First-principles data

compound, symmetry, case, method, remark, result, lab value
triclinic CuNb₂O₆(100) surface, "P1̄, #2", film thickness 7.3 Å, HSE06 hybrid DFT, not the ground state, calculated bandgap 3.20 eV, bulk CuNb2O6 (phase not stated): band gap = 1.9 eV
tetragonal In₆Te₂SeS₁₂, "I4/m, #87", -, HSE06 hybrid DFT, -, ΔHf -0.40 eV/atom, -